First-principles data

r2SCAN+rVV10 run on Tl₂Pb₂Se₃ (thallium lead selenide) in C2/m, monoclinic finished: ΔH_f = -0.53 eV per atom
r2SCAN+rVV10 run on GaLa₄AsSe₂ in P2/m, monoclinic finished: elastic tensor component C46 = 21.0 GPa
r2SCAN+rVV10 run on Ba-Pd-Bi compound Ba₂Pd₂Bi in C2/c, monoclinic finished: mean net atomic charge of Ba from Bader analysis = 1.18 e, mean net atomic charge of Pd from Bader analysis = -0.82 e, mean net atomic charge of Bi from Bader analysis = -0.73 e
r²SCAN run on NaTl₂Sc₃F₁₂ (sodium thallium scandium fluoride) in R3̄m, rhombohedral finished: V_zz(Na) = 1.31 ×10²¹ V/m², η of the EFG at Na = 0.00, magnitude of e²qQ/h at the Na site = 3.30 MHz, highest-frequency Na NQR line = 1.65 MHz, V_zz(Tl) = -0.65 ×10²¹ V/m², η of the EFG at Tl = 0.00